acidic Si–C hydrolysis (cluster: SiF3-CH3, model for: low-k SiCOH, etchant: aq. H3O⁺), 3 extra explicit H2O, [etchant] = 1 M, associative pathway; PBE0-D3(BJ)/SMD//B3LYP-D4 (remark: this method missed its lab check; probably too high, as the hydronium must stay beside the bond); activation free energy at 25 °C (largest rise from the reactants or any earlier minimum): 178.3 kJ mol⁻¹; log₁₀(k_TST/s⁻¹) per bond (25 °C, [etchant] = 1 M): -18.4
the aqueous cleavage of the Si-Cl bond of SiH(SiH3)2-Cl (a cluster model of silicon after a halogen's etch) by HF, 3 further explicit waters, etchant at 1 mol/L, associative path; PBE0-D3(BJ)/SMD//B3LYP-D4 (remark: this method missed its lab check); activation free energy at 25 °C (largest rise from the reactants or any earlier minimum): 37.0 kJ mol⁻¹; log₁₀(k_TST/s⁻¹) per bond (25 °C, [etchant] = 1 M): 6.3
the aqueous cleavage of the Ge-H bond of Ge(SiH3)2(OH)-H (a cluster model of SiGe) by HF, 3 further explicit waters, etchant at 1 mol/L, an alternative to the lowest path found, direct path with no adduct; ωB97M-V/SMD//B3LYP-D4 (remark: this method missed its lab check; ωB97M-V's barriers for Ge and SiGe are far above those from measured etch rates); activation free energy at 25 °C (largest rise from the reactants or any earlier minimum): 127.0 kJ mol⁻¹
acid hydrolysis of the Si–N bond in the SiCN cluster model Si(NH2)3-NHCH3 by aqueous H3O⁺, 3 additional explicit waters, etchant concentration 1 mol/L, associative mechanism, alternative to the lowest-energy path located; ωB97M-V/C-PCM//B3LYP-D4 (remark: this method missed its lab check; ωB97M-V's Si-N barriers are far below those from measured etch rates); activation free energy at 25 °C (largest rise from the reactants or any earlier minimum): 35.4 kJ mol⁻¹
Si–N bond-breaking reaction between NH2O⁻ and a cluster mimicking silicon nitride (Si(NH2)2(OH)-NHSiH3) under aqueous conditions, 3 extra explicit H2O, [etchant] = 1 M, associative pathway; ωB97M-V/C-PCM//B3LYP-D4 (remark: this method missed its lab check; ωB97M-V's Si-N barriers are far below those from measured etch rates); activation free energy at 25 °C (largest rise from the reactants or any earlier minimum): 65.0 kJ mol⁻¹; log₁₀(k_TST/s⁻¹) per bond (25 °C, [etchant] = 1 M): 1.4
the aqueous cleavage of the Y-O bond of YCl2(H2O)-OY(OH)2(H2O) (a cluster model of Y2O3) by HF with H3O⁺, 3 further explicit waters, etchant at 1 mol/L, its parts already together, a path on which the metal first binds the new group; ωB97M-V/C-PCM//B3LYP-D4 (remark: this method missed its lab check; the metal has fewer neighbors than in many solids, so may react far more easily than its film; the metal may hold too few waters; ωB97M-V's barriers on metals are below measured ones; forms with a further bridge, which can be much lower, were left out); activation free energy at 25 °C (largest rise from the reactants or any earlier minimum): 72.1 kJ mol⁻¹; base-10 logarithm of the per-bond Eyring rate in s⁻¹ at 25 °C and a pre-associated etchant concentration of 1 mol L⁻¹: 0.2
the aqueous cleavage of the Si-Si bond of Si(OH)F2-SiH3 (a cluster model of silicon) by OH⁻, 3 further explicit waters, etchant at 1 mol/L, associative path; PBE0-D3(BJ)/SMD//B3LYP-D4 (remark: this method missed its lab check); activation free energy at 25 °C (largest rise from the reactants or any earlier minimum): 50.1 kJ mol⁻¹; log₁₀(k_TST/s⁻¹) per bond (25 °C, [etchant] = 1 M): 4.0
Si–O cleavage reaction Si(OSiH3)2(CH3)–OSiH3 + HF2⁻ + NH4⁺ in water (cluster model of low-κ OSG), 3 more waters included explicitly, 1 mol dm⁻³ etchant with its components already associated, proceeds associatively; r²SCAN-D4/SMD//B3LYP-D4 (remark: this method missed its lab check); activation free energy at 25 °C (largest rise from the reactants or any earlier minimum): 63.9 kJ mol⁻¹; base-10 logarithm of the per-bond Eyring rate in s⁻¹ at 25 °C and a pre-associated etchant concentration of 1 mol L⁻¹: 1.6
the aqueous cleavage of the Si-O bond of Si(CH3)(OH)2-OSiH3 (a cluster model of a low-k organosilicate) by water (helped by NH4⁺), 3 further explicit waters, etchant at 1 mol/L, associative path; LC-ωPBE-D3(BJ)/SMD//B3LYP-D4 (remark: this method missed its lab check); activation free energy at 25 °C (largest rise from the reactants or any earlier minimum): 110.3 kJ mol⁻¹; log₁₀(k_TST/s⁻¹) per bond (25 °C, [etchant] = 1 M): -6.5
the aqueous cleavage of the Zr-O bond of Zr(OH)3-OZr(OH)3 (a cluster model of ZrO2) by HBr, 3 further explicit waters, etchant at 1 mol/L, its parts already together, a path on which the metal first binds the new group; PBE0-D3(BJ)/SMD//B3LYP-D4 (remark: this method missed its lab check; the metal has fewer neighbors than in many solids, so may react far more easily than its film; the metal may hold too few waters; ωB97M-V's barriers on metals are below measured ones; forms with a further bridge, which can be much lower, were left out); activation free energy at 25 °C (largest rise from the reactants or any earlier minimum): 44.1 kJ mol⁻¹; base-10 logarithm of the per-bond Eyring rate in s⁻¹ at 25 °C and a pre-associated etchant concentration of 1 mol L⁻¹: 5.1
aqueous cleavage of the Si-O bond of Si(OSi(OH)3)(OH)2-OSi(OH)3 (a cluster model of SiO2) by H3PO4, 3 extra explicit H2O, [etchant] = 1 M, associative pathway; LC-ωPBE-D3(BJ)/SMD//B3LYP-D4 (remark: this method missed its lab check); activation free energy at 25 °C (largest rise from the reactants or any earlier minimum): 60.5 kJ mol⁻¹; log₁₀(k_TST/s⁻¹) per bond (25 °C, [etchant] = 1 M): 2.2
aqueous Ge(OH)3-H + HF reaction (Ge-H cleavage), 3 additional explicit waters, etchant concentration 1 mol/L, associative mechanism, alternative to the lowest-energy path located; DLPNO-CCSD(T)/CBS//B3LYP-D4 plus ωB97M-V/SMD solvation (remark: this method missed its lab check; ωB97M-V's barriers for Ge and SiGe are far above those from measured etch rates); activation free energy at 25 °C (largest rise from the reactants or any earlier minimum): 143.1 kJ mol⁻¹